Compound & Symmetry & System & Theory & Remark & Result \\
\hline
NiAl (nickel monoaluminide) & Pm-3m & zirconium diffusion by exchange with a vacancy, starting from Zr on Ni's site and a vacancy of Ni, whose lowest pair has Zr moved to Al's site & r²SCAN & - & zirconium Bader net charge in the minimum-energy state 1.42 e; magnetic moment of the zirconium atom in the minimum-energy configuration 0 μB; relaxation volume in the lowest-energy state 13.2 Å3; shortest Zr-Ni distance in the lowest-energy state 2.53 Å; shortest Zr-Al distance in the lowest-energy state 2.74 Å \\
hydroxylated hexagonal La2O3(0001) with a surface OH concentration of 10.0 × 10¹⁴ cm⁻² & - & Zr atom (in Cl3Zr; bonded to 3 Cl, and to 3 O of the surface) of the adsorbed product of the step O-H* + ZrCl4 → O-ZrCl3* + HCl, coverage 0.83 per nm² & r2SCAN on r2SCAN+rVV10 geometries & one of several forms of this termination; the surface is metastable, as it has a lower form; the product may have lower forms; a little less sure, as it converged slowly & Zr Bader charge (core-hole state, incl. hole charge) 2.52 e; Bader electron gain ΔN of the adsorbate in response to core ionization (overestimates the transferred charge) 0.55 \\
(111) facet of In2O3 in the bixbyite structure, hydroxylated to 3.4 bridging OH per nm² & - & Zr atom (in C9H17N2Zr; bonded to 2 N and 5 C, and to O of the surface) of the adsorbed product of the step O-H* + ZrCp(NMe2)3 → O-Zr(C5H5)(NMe2)2* + HNMe2, coverage 0.56 per nm² & r2SCAN on r2SCAN+rVV10 geometries & the product may have lower forms & ground-state q_Bader(Zr) 2.33 e; Zr Bader charge (core-hole state, incl. hole charge) 2.23 e; Bader electron gain ΔN of the adsorbate in response to core ionization (overestimates the transferred charge) 0.39 \\
hydroxylated monoclinic ZrO2 (-111) facet with 4.5 μ-OH groups per nm² & - & Zr atom (in C9H17N2O3Zr; bonded to 2 N and 5 C, and to 2 O of the surface) of the adsorbed product of the step O-Zr(C5H5)(NMe2)2* + O3 → O-Zr(C5H5)(NMe2)(NMeCH2-OOOH)* (earlier: ZrCp(NMe2)3 binds at O-H and loses NMe2 as HNMe2), coverage 0.75 per nm² & r2SCAN on r2SCAN+rVV10 geometries & the product may have lower forms & ground-state q_Bader(Zr) 2.36 e; Zr Bader charge (core-hole state, incl. hole charge) 2.25 e; Bader electron gain ΔN of the adsorbate in response to core ionization (overestimates the transferred charge) 0.41 \\
hydroxylated β-Ga2O3(010) surface with 5.8 terminal and 5.8 bridging OH groups per nm² & - & Zr atom (in Cl3Zr; bonded to 3 Cl, and to 3 O of the surface) of the adsorbed product of the step O-H* + ZrCl4 → O-ZrCl3* + HCl, coverage 0.73 per nm² & r2SCAN on r2SCAN+rVV10 geometries & the product may have lower forms & ground-state q_Bader(Zr) 2.56 e; Zr Bader charge (core-hole state, incl. hole charge) 2.53 e; Bader electron gain ΔN of the adsorbate in response to core ionization (overestimates the transferred charge) 0.46 \\